Formula, Space group, System, Theory, Remark, Result
Re3Mn3Pt2, No. 187, -, revPBE, doubtful, "near-Fermi-level density of states (DOS, window half-width ≈ 0.2 eV) 0.413 states/eV per atom"
CaZn2N2, No. 10, -, PBEsol, "doubtful: the average over energy may be far from the value at the Fermi level itself, and can even change the other way", "near-Fermi-level density of states (DOS, window half-width ≈ 0.2 eV) 0.121 states/eV per atom"
HfWC2, No. 166, -, r2SCAN, -, "near-Fermi-level density of states (DOS, window half-width ≈ 0.2 eV) 0.265 states/eV per atom; Fermi velocity averaged over the Fermi surface 6.345 10⁵ m/s"
Ba3Hf3Al2, No. 115, external pressure of 1.5 GPa, WC, -, "near-Fermi-level density of states (DOS, window half-width ≈ 0.2 eV) 1.212 states/eV per atom"
ScCu2, No. 139, -, WC, -, "near-Fermi-level density of states (DOS, window half-width ≈ 0.2 eV) 0.383 states/eV per atom; Fermi velocity averaged over the Fermi surface 5.035 10⁵ m/s"
NbS, No. 216, -, LDA, -, "near-Fermi-level density of states (DOS, window half-width ≈ 0.2 eV) 1.263 states/eV per atom; Fermi velocity averaged over the Fermi surface 3.823 10⁵ m/s"
ordered Zr0.5Ti0.5Si, No. 11, "+1.6% equibiaxial strain in (001), other strain components zero", vdW-DF-C09, -, "near-Fermi-level density of states (DOS, window half-width ≈ 0.2 eV) 0.310 states/eV per atom"
HgS, P63/mmc, -, PBE, -, "near-Fermi-level density of states (DOS, window half-width ≈ 0.2 eV) 0.220 states/eV per atom; Fermi velocity averaged over the Fermi surface 4.169 10⁵ m/s"
PbTiN2, No. 166, external pressure of 15 GPa, PBEsol, -, "near-Fermi-level density of states (DOS, window half-width ≈ 0.2 eV) 0.138 states/eV per atom"
NiAgIn3, No. 156, biaxially strained by +1% in the (10-10) plane, LAK, -, "near-Fermi-level density of states (DOS, window half-width ≈ 0.2 eV) 0.249 states/eV per atom"
SrCu2As2, No. 164, biaxially strained by +1.2% in the (0001) plane, optB88-vdW, -, "near-Fermi-level density of states (DOS, window half-width ≈ 0.2 eV) 0.726 states/eV per atom"
PdAs2O6, P-31m, -, PBE, -, "near-Fermi-level density of states (DOS, window half-width ≈ 0.2 eV) 0.459 states/eV per atom; elastic constant C11 292.9 GPa; elastic constant C12 153.1 GPa; elastic constant C13 78.75 GPa; elastic constant C33 170.0 GPa; elastic constant C44 1.38 GPa"
AlSb, No. 59, biaxially strained by -1.6% in the (100) plane, WC, -, "near-Fermi-level density of states (DOS, window half-width ≈ 0.2 eV) 0.484 states/eV per atom; Fermi velocity averaged over the Fermi surface 7.074 10⁵ m/s"
LiOs2AgO6, No. 155, -, SCAN, -, "near-Fermi-level density of states (DOS, window half-width ≈ 0.2 eV) 0.578 states/eV per atom"
NbAg, No. 51, -, TPSS, -, "near-Fermi-level density of states (DOS, window half-width ≈ 0.2 eV) 0.611 states/eV per atom; Fermi velocity averaged over the Fermi surface 4.645 10⁵ m/s"
B1 ZrC, -, -, PBEsol, -, "near-Fermi-level density of states (DOS, window half-width ≈ 0.2 eV) 0.153 states/eV per atom; Fermi velocity averaged over the Fermi surface 5.609 10⁵ m/s"